First-principles data

rutile GeO2 (P42/mnm) with Mo on 6.25% of the Ge sites (2.2×10²¹ cm⁻³) (periodic array of neutral dopants, at the undoped r2SCAN lattice, no spin-orbit coupling) was studied in HSE06 on r2SCAN geometries (remark: not checked against measurements), where its band center of the lowest minority-spin Mo d-derived CB state above the valence-band maximum equals 4.92 eV, its bottom of the lowest minority-spin Mo d level in the conduction band, above the valence band edge equals 4.80 eV, its top of the lowest minority-spin Mo d level in the conduction band above the valence band edge equals 5.07 eV, its electron filling of the lowest spin-minority Mo d-derived level in the conduction band equals 0.0 % and its molybdenum share of the lowest minority-spin Mo d band in the conduction band equals 75 %.